PBE run on rock-salt TiN finished: mean density of states in a window of roughly ±0.2 eV centred on EF = 0.403 states/eV per atom, mean carrier speed at the Fermi energy = 7.330 10⁵ m/s
LDA run on WMoSi4 in C2/m, -1.5% uniaxial strain along [001] finished: mean density of states in a window of roughly ±0.2 eV centred on EF = 0.091 states/eV per atom
revTPSS run on tantalum zirconium nitride TaZr2N3 in I4/mmm, tetragonal finished: mean density of states in a window of roughly ±0.2 eV centred on EF = 0.351 states/eV per atom
PBE run on VMoCSi in P3m1 finished: mean density of states in a window of roughly ±0.2 eV centred on EF = 0.752 states/eV per atom, mean carrier speed at the Fermi energy = 2.479 10⁵ m/s
PBEsol run on Co-Pt-Ni compound CoPt2Ni in Cm, monoclinic, uniaxial [100] strain of -1.5% finished: mean density of states in a window of roughly ±0.2 eV centred on EF = 1.165 states/eV per atom, mean carrier speed at the Fermi energy = 2.858 10⁵ m/s, spin polarization near the Fermi level = -54.99 %, maximum site-projected spin moment = 1.871 μ_B, energy relative to the unstrained structure = 2.862 meV per atom, longitudinal stress in uniaxial tension (+) or compression (−) = -4.643 GPa
r2SCAN run on Fe-Co-Pt compound Fe3Co4Pt in Cmmm, orthorhombic, uniaxial [001] strain of +2.4% finished: mean density of states in a window of roughly ±0.2 eV centred on EF = 0.526 states/eV per atom, spin polarization near the Fermi level = -52.47 %, maximum site-projected spin moment = 3.029 μ_B
PW91 run on tantalum titanium silicide TaTi3Si4 in Pmmm, orthorhombic finished: mean density of states in a window of roughly ±0.2 eV centred on EF = 0.577 states/eV per atom
r2SCAN run on Pt2GeSi in Pmc21, orthorhombic, (001) in-plane biaxial strain of -3% finished: mean density of states in a window of roughly ±0.2 eV centred on EF = 0.249 states/eV per atom, energy relative to the unstrained structure = 23.49 meV per atom, ⟨σ∥⟩ (tension positive) = -7.769 GPa
LDA run on CoNiGe2 in P21, on the lattice of CoPdGe2 finished: mean density of states in a window of roughly ±0.2 eV centred on EF = 0.547 states/eV per atom
r2SCAN run on ZrHfN2 in P4/mmm finished: mean density of states in a window of roughly ±0.2 eV centred on EF = 0.305 states/eV per atom, mean carrier speed at the Fermi energy = 10.24 10⁵ m/s
LDA run on IrPt in R-3m finished: mean density of states in a window of roughly ±0.2 eV centred on EF = 1.344 states/eV per atom, mean carrier speed at the Fermi energy = 4.789 10⁵ m/s
PBE run on Si3GeSSe7, 2D sheet finished: mean density of states in a window of roughly ±0.2 eV centred on EF = 0.130 states/eV per atom
PW91 run on Fe-Co-Al compound FeCoAl2 in Fm-3m, cubic (remark: doubtful) finished: mean density of states in a window of roughly ±0.2 eV centred on EF = 0.768 states/eV per atom
PBEsol run on Ag-In compound AgIn in P-6m2, hexagonal finished: mean density of states in a window of roughly ±0.2 eV centred on EF = 0.284 states/eV per atom, mean carrier speed at the Fermi energy = 11.34 10⁵ m/s
PBEsol run on niobium molybdenum sulfide NbMoS4 in P-6m2, hexagonal, uniaxial [1-100] strain of +0.5% finished: mean density of states in a window of roughly ±0.2 eV centred on EF = 0.428 states/eV per atom
PBE run on Ti-Mo-Ru-Co compound Ti3MoRuCo in P4mm, tetragonal, (001) in-plane biaxial strain of -0.5% finished: mean density of states in a window of roughly ±0.2 eV centred on EF = 0.761 states/eV per atom, spin polarization near the Fermi level = -7.20 %, maximum site-projected spin moment = 0.517 μ_B, energy relative to the unstrained structure = 1.004 meV per atom, ⟨σ∥⟩ (tension positive) = -1.860 GPa
PBEsol run on GaVS2Se2 in Pm, monoclinic finished: mean density of states in a window of roughly ±0.2 eV centred on EF = 0.491 states/eV per atom, spin polarization near the Fermi level = 13.74 %, maximum site-projected spin moment = 0.371 μ_B
PBE run on In2GaNAs2 in P3m1, trigonal finished: mean density of states in a window of roughly ±0.2 eV centred on EF = 0.183 states/eV per atom
PBE run on GeCSi6 in R3, -3% biaxial strain in the (0001) plane finished: mean density of states in a window of roughly ±0.2 eV centred on EF = 0.162 states/eV per atom, energy relative to the unstrained structure = 17.15 meV per atom, ⟨σ∥⟩ (tension positive) = -5.585 GPa
PBE run on CaZrSn2Si2 in Imm2, on the lattice of CaZrGe2Si2 finished: mean density of states in a window of roughly ±0.2 eV centred on EF = 0.480 states/eV per atom
LDA run on HfSi4C3Ge2 in I-4m2, tetragonal, uniaxial [001] strain of -2% finished: mean density of states in a window of roughly ±0.2 eV centred on EF = 0.289 states/eV per atom
WC run on InS in Fm-3m, on the lattice of InSe finished: mean density of states in a window of roughly ±0.2 eV centred on EF = 0.544 states/eV per atom, mean carrier speed at the Fermi energy = 7.138 10⁵ m/s
PBEsol run on barium antimonide Ba2Sb in I4/mmm, tetragonal, under +1.8% shear between [110] and [001] finished: mean density of states in a window of roughly ±0.2 eV centred on EF = 0.611 states/eV per atom
LAK run on Sn-Pb compound SnPb3 in Fm-3m, cubic finished: mean density of states in a window of roughly ±0.2 eV centred on EF = 0.544 states/eV per atom
r2SCAN+D3(BJ) run on barium lanthanum tin oxide BaLaSn2O6 in R32, rhombohedral finished: mean density of states in a window of roughly ±0.2 eV centred on EF = 0.102 states/eV per atom
PBE run on Co-Ni-Cu compound CoNiCu2 in P3m1, trigonal, (0001) in-plane biaxial strain of -0.8% finished: mean density of states in a window of roughly ±0.2 eV centred on EF = 0.653 states/eV per atom, spin polarization near the Fermi level = -34.79 %, maximum site-projected spin moment = 1.671 μ_B
PBEsol run on alpha-Hf, (10-10) in-plane biaxial strain of +0.75% finished: mean density of states in a window of roughly ±0.2 eV centred on EF = 0.810 states/eV per atom, mean carrier speed at the Fermi energy = 3.871 10⁵ m/s, energy relative to the unstrained structure = 1.737 meV per atom, ⟨σ∥⟩ (tension positive) = 1.700 GPa
RPBE run on Na6CS in P-6m2, hexagonal finished: mean density of states in a window of roughly ±0.2 eV centred on EF = 0.207 states/eV per atom
LDA run on Co-Pt compound CoPt in Pm-3m, cubic finished: mean density of states in a window of roughly ±0.2 eV centred on EF = 1.897 states/eV per atom, mean carrier speed at the Fermi energy = 2.306 10⁵ m/s, spin polarization near the Fermi level = -65.05 %, maximum site-projected spin moment = 1.684 μ_B [lab value: CoPt (CuAuI type, P4/mmm): ordered moment = 1.6 μB (for Co, atomically ordered)]
PBEsol run on titanium aluminum nitride Ti2AlN in P63/mmc, hexagonal, (0001) in-plane biaxial strain of -1% finished: mean density of states in a window of roughly ±0.2 eV centred on EF = 0.453 states/eV per atom, energy relative to the unstrained structure = 2.949 meV per atom, ⟨σ∥⟩ (tension positive) = -3.619 GPa
AM05 run on Ta2Nb3N5 in R-3m finished: mean density of states in a window of roughly ±0.2 eV centred on EF = 0.462 states/eV per atom
PBEsol run on Mo-Ni-Sn compound MoNi2Sn in Fm-3m, cubic, (001) in-plane biaxial strain of +0.5% finished: mean density of states in a window of roughly ±0.2 eV centred on EF = 1.101 states/eV per atom, mean carrier speed at the Fermi energy = 2.290 10⁵ m/s, spin polarization near the Fermi level = 33.71 %, maximum site-projected spin moment = 0.743 μ_B, energy relative to the unstrained structure = -0.146 meV per atom, ⟨σ∥⟩ (tension positive) = -0.271 GPa